First-principles data

Calculations on a freestanding 0.73 nm (100) film of AlPt (P2_13) (6 atomic layers, both faces Al/Pt-terminated and cut 0.92 Å above the next Al/Pt layer, with 4.2 Cl atoms/nm² adsorbed in an ordered layer on the top face, 300 K, current along the more conductive in-plane <100> axis, by projection on atomic spheres) with r2SCAN meta-GGA yield a relative contribution of adsorbed chlorine to the ballistic conductance of 2.9 %, a layer-resolved ballistic conductance fraction (layer 1 from the top, mixed Al–Pt plane) of 17.0 %, a layer-resolved ballistic conductance fraction (layer 2 from the top, mixed Al–Pt plane) of 18.8 %, a layer-resolved ballistic conductance fraction (layer 3 from the top, mixed Al–Pt plane) of 15.4 %, a layer-resolved ballistic conductance fraction (layer 4 from the top, mixed Al–Pt plane) of 13.5 % and a layer-resolved ballistic conductance fraction (layer 5 from the top, mixed Al–Pt plane) of 17.5 %.

Calculations on the etch step *Hf + *OH + HF(g) + HF(g) → *Hf-F + HF(g) + H2O(g) (HF turning OH into H2O, with a second HF as the proton's relay) on hydroxylated m-HfO2(-111) with 2.3 terminal and 2.3 bridging OH/nm² (1.31 nm² cell) with RPBE//r2SCAN+rVV10 (remark: not checked against measurements) yield a reaction energy at infinite separation of both reactants and products of -0.42 eV, an E_rxn at the best site found, isolated reactants to isolated products of -0.71 eV and a reaction energy before product desorption, relative to the separated reactants of -1.51 eV.

Calculations on the reaction Rh(CH2CHCH2)(CO)2* → Rh(CO)2* + CH2CHCH2* on Rh(111) precovered with 9.9 H per nm² (1.01 nm² cell) with harmonic transition-state theory on r2SCAN+rVV10//rev-vdW-DF2 (remark: the same calculation in rev-vdW-DF2 missed its lab check on clean surfaces' barriers; the barrier may be too high, as the path starts above the reactants' lowest state; the slab's lower magnetic state isn't used; may be too fast, as any rise to the separated fragments isn't counted) yield a log10 of the forward rate constant in s⁻¹ at 200 °C of -4.5, a log10 of the forward rate constant in s⁻¹ at 300 °C of -1.5, a log10 of the forward rate constant in s⁻¹ at 400 °C of 0.6 and a common logarithm of the reaction probability per surface collision from the gas phase at 300 °C, layer blocking not included of 0.0.

With LAK on r2SCAN geometries, we obtain for an H atom (of a hydroxyl; nearest O at 0.970 and 2.51 Å; its O has Ga at 1.95 Å (which has 3 O), Zn at 2.05 Å (4 O)) at interstitial H (charge -1; as a hydroxyl; nearest metals Ga at 2.5 Å, Zn at 2.6 Å, Zn at 2.7 Å, Ga at 2.7 Å and Ga at 3.6 Å) in amorphous gallium zinc oxide with an atomic Ga:Zn ratio of 1:1 (remark: such values missed their lab check, which had only other elements; a learned potential made the glass; metals trap two of the electrons; includes a lasting rearrangement of the glass) a ²H NMR quadrupolar coupling parameter C_Q of 0.290 MHz and an electric-field-gradient (EFG) asymmetry η of 0.04.

Calculations on one F atom replacing one O atom in amorphous In-Zn oxide (In:Zn atomic ratio 2:1) (at an O site originally bonded to In at 2.10 Å, In at 2.18 Å, In at 2.26 Å, In at 2.26 Å) with HSE06 (relaxed in HSE06) (remark: a learned potential made the glass; not checked against measurements; one site in one model) yield a Fermi level, counted upwards from the conduction band minimum, at which the ion takes two electrons and parts into a neutral O vacancy and a distant ion (charge +1) of 0.78 eV.

With r2SCAN meta-GGA, we obtain for a N_i center in wurtzite beryllium monoxide (in the lowest form on its migration path) (remark: not checked against measurements) an algebraically smallest eigenvalue of Pij, the elastic dipole tensor, in the -1 charge state with EF at the valence-band edge (positive if the crystal expands) of 15.4 eV, an intermediate principal component of the defect elastic dipole in charge state -1, Fermi energy at the valence-band maximum, positive for a defect that expands the host of 17.7 eV and a maximum eigenvalue of the elastic dipole tensor Pij for q = -1 and EF = E_VBM (positive = expansive) of 29.7 eV.

With r2SCAN + transition-state theory, we obtain for H_i defect in amorphous In-Ga-Mg oxide, cation ratio In:Ga:Mg = 1:1:1 (remark: a learned potential made the glass; the activation energy is too high, to judge by measurements on In-Ga-Zn oxides) a standard deviation over samples of the activation energy of the defect's diffusivity at charge +1, 100 to 400 °C of 0.32 eV.

Calculations on the reaction Si-Si + NH3 → Si-NH2 + H-Si of one molecule with one Si-Si bond in SiN:H (Si-rich, amorphous, H content 13 at.%, model Si52N56H16) (at one 2.43 Å bond picked for a low transition state, with the attacked Si bonded to 3 N and 1 Si, and the leaving Si to 1 H, 2 N and 1 Si at angles of 106°, 110° and 117° to the bond) with PBE0-D3(BJ) on r2SCAN+rVV10 geometries (remark: the same calculation in r2SCAN+rVV10 missed its lab check on reaction energies; the glass is a bond-switching model; other bonds change too) yield a reaction energy ΔE referenced to the isolated molecule and the bare glass, negative if favorable of -0.60 eV.

Calculations on the etch step (*Si)(*SiH)2SiBr + Br(g) → (*SiH)2SiBr2 + *Si• (Br• breaking the Si-Si back bond) on H-terminated Si(110) with one H per top-layer Si atom (1.25 nm² cell) with r2SCAN+rVV10 (remark: the etchant has already bound at the start; the saddle may be that of another motion) yield a zero-point correction to the activation barrier (from an intermediate) of 0.00 eV.

Calculations on a Si atom (bonded to 2 N and 2 C) of intact adsorbed SiMe2(NMe2)2 on clean Al(111) surface (coverage 0.91 per nm²) with r2SCAN ΔSCF on r2SCAN+rVV10 geometries (remark: not checked against measurements) yield an initial-state part of the Si 2p3/2 shift (relative to Si bonded to 2 N and 2 C in gaseous SiMe2(NMe2)2, after adding the adsorbate-free surface's work function) of 1.87 eV.

Calculations on an O atom (neighbours Ga at 1.81 Å (which has 4 O), Ga at 1.83 Å (4 O), Zn at 2.05 Å (5 O)) in amorphous gallium zinc oxide with an atomic Ga:Zn ratio of 2:1 (defect-free, quenched sample 2, 1 eV broadening, energy scale calibrated to ZnO's measured peak) with r2SCAN with half a core hole (remark: such values missed their lab check; a learned potential made the glass) yield a leading-edge position of the O K-edge XAS at σ_abs = 0.25 Mb of 532.68 eV, an O K-edge XAS centroid (528–548 eV) of 539.19 eV, an energy position of peak 1 of 2 in the O K-edge X-ray absorption near-edge structure of 536.9 eV and a position of the 2nd of 2 oxygen K-edge absorption peaks of 540.3 eV.

Calculations on silver diffusing along a symmetric Σ3 (112)[1-10] tilt grain boundary in BCC molybdenum with DFT (PBEsol) (remark: the same calculation in r2SCAN missed its lab check) yield an Ag_Mo–V_Mo pair migration barrier along [1-10] of 1.51 eV and an Ag_Mo–V_Mo pair migration barrier along [11-1] of 1.37 eV.

With r2SCAN-D4//rev-vdW-DF2, we obtain for gaseous VC12H28O4 in the saturated vapor over solid V2(OiPr)8 (molecular crystal, space group P-1, 1 formula unit per primitive cell) (remark: the same calculation in rev-vdW-DF2 missed its lab check on differences between like compounds; melting and decomposition are ignored; this method overstates metal-organics' vapor pressures, on average over tenfold) a mole fraction x at the 1 Torr vapor-pressure temperature of 1.

With HSE06 hybrid DFT, we obtain for N replacing O near the interface of an amorphous HfO2 layer on amorphous SiO2 (0.7 Å into the amorphous HfO2 from interface 1, at a site bonded to 1 Hf + 1 Si) (remark: one site in one model; the glass itself may hold the carrier; not converged with the cell's size; this method missed its lab check) a thermodynamic transition level ε(+2/+1) relative to the valence band maximum of amorphous HfO2 of 0.96 eV, a (+2/+1) charge transition level below the CBM of amorphous HfO2 of 4.59 eV, a thermodynamic transition level ε(+2/+1) relative to the valence band maximum of amorphous SiO2 of 1.79 eV and a (+2/+1) charge transition level below the CBM of amorphous SiO2 of 5.69 eV.

Calculations on GaSb (space group F-43m) doped with Te to 1.1×10²¹ cm⁻³ (6.25% substitution of Sb) (periodic array of neutral dopants, at the undoped r2SCAN+rVV10 lattice, no spin-orbit coupling) with r2SCAN meta-GGA (remark: not checked against measurements; the sampled k-points may miss some valleys) yield a Fermi level referenced to the CBM in the charged, jellium-compensated undoped cell with as many conduction electrons of 0.645 eV.

With optB88-vdW on rev-vdW-DF2 geometries, we obtain for an ordered monolayer of the thiol C11H25NS (R-SH → RS* + ½ H2, R = 11-aminoundecyl) on bare Ag(111) surface (3.97 molecules per nm², 2 per cell) (remark: not checked against measurements; without the metal adatoms that real thiolates bind) an energy change per molecule on reaction of the gas with the uncoated surface (negative if energy is released) of -2.07 eV.

With optB86b-vdW on r2SCAN geometries, we obtain for solute Ta atoms in dipalladium silicide (Pd2Si) (P-62m) (rich limits set by the pure elements or spontaneous vacancies, ignoring other compounds) (remark: the same calculation in r2SCAN missed its lab check) an equilibrium Ea for Pd-vacancy-assisted diffusion from the ground-state site, Pd-rich of 4.54 eV and a Q (V_Pd mechanism, equilibrium, Si-rich, from the most stable site) of 2.05 eV.

Calculations on an O atom (bonded to 2 In and 1 Ga; 3.55 Å from the defect) at an O vacancy (charge 0; the missing O was bonded to 2 In, 1 Ga and 1 Zn; nearest metals Ga at 1.5 Å, In at 2.1 Å, In at 2.6 Å, Zn at 2.9 Å and Zn at 3.0 Å) in amorphous In-Ga-Zn-O (In:Ga:Zn = 3:2:1) with r2SCAN meta-GGA (remark: such values missed their lab check; a learned potential made the glass) yield a ¹⁷O C_Q of 4.35 MHz and an electric-field-gradient (EFG) asymmetry η of 0.76.

With DFT (PBEsol), we obtain for the band of the Si-O stretch of O bonded to Hf and Si (mixed with the Hf-O stretch of O bonded to Hf and Si; motion of the slab's own bonds; one mode per cell) at the reacting site after the step O-Hf(C5H5)(OH)2* + H2O → O-Hf(OH)3* + CpH (earlier: HfCp(NMe2)3 binds at O-H and loses NMe2 as HNMe2, then H2O replaces the grafted group's NMe2 with OH, releasing HNMe2 (twice)) on α-cristobalite SiO2(101) with 4.9 single silanols per nm² (1.6 nm² cell) (remark: the product may have lower forms) a mean bond length ⟨r⟩ of the stretching bonds of 1.615 Å.

Calculations on P on Al's site in wurtzite AlN (P63mc) (net spin 1 μB at charge +1 and 0 μB at charge 0, in a metastable form at charge 0) with HISS + one-dimensional multiphonon theory with HSE06 coupling (remark: one charge is never the lowest (negative U); one vibration describes it poorly; from an extrapolated curve; depends on where the coupling is taken; such values missed their lab check badly, and real capture can be far faster) yield a direct non-radiative multiphonon capture cross-section for holes at 300 K, defect initially in charge state 0 of 4.5e-24 cm².

Calculations on N on O's site near the interface of amorphous SiO2 on amorphous InGaZnO4 (6.5 Å into the amorphous InGaZnO4 from interface 1) with r2SCAN meta-GGA (remark: one site in one model; shallow levels aren't counted; includes a wider rearrangement of the stack; a lower state of another sort isn't counted; a more oxidized form may be more stable) yield a stable charge state at the VBM of amorphous InGaZnO4 of 5 e and a most stable charge state when EF lies at the CBM of a-InGaZnO4 of -1 e.

With optB88-vdW//rev-vdW-DF2, we obtain for the reaction Ir(EtCp)(cod)* → Ir(cyclo[C(CHCH3)CHCHCHCH])(cod)* + H* on Ir(211) precovered with 7.7 NH per nm² (1.82 nm² cell, cod: 1,5-cyclooctadiene) (remark: the same calculation in rev-vdW-DF2 missed its lab check on clean surfaces' barriers; the clean surface was searched harder than the layer; it binds differently on the clean surface) a TS energy shift, covered minus clean surface, gas-referenced of 3.56 eV.

Calculations on a Si atom (bonded to 4 O at 1.58 to 1.80 Å; 2.7 Å from the defect's centre; 3.3 Å into the amorphous SiO2 from the interface) at an O vacancy (charge +2; 5.2 Å into the amorphous SiO2 from the interface) in a stack of layer of SiO2 on top of Si3N4 with PBEsol ΔSCF on HSE06 geometries (remark: atoms' shifts narrowly missed their lab check; one small model of the interface; the frozen core made Si's shifts 12% too large in test molecules; includes this model's interface dipole; not converged with the cell's size) yield a Si 2p BE shift (reference: mean peak position inside the amorphous Si3N4, defect absent) of 3.05 eV and an initial-state Si 2p CLS vs. the mean line of the defect-free a-Si3N4 interior of 2.31 eV.

Calculations on the band of the N-H stretch of hydrogen-bonded NH2 bonded to Hf and Si (one mode per cell) at the reacting site after the step N-H* + HfI4 → N-HfI3* + HI on β-Si3N4(0001) with 6.0 NH2 and 6.0 NH per nm² (1.5 nm² cell) with r2SCAN+rVV10 (remark: such values missed their lab check in r2SCAN+rVV10; the product may have lower forms) yield a wave number (harmonic) of 3204 cm-1 and a vibrational wavenumber in the harmonic approximation with hydrogen exchanged for deuterium of 2327 cm-1.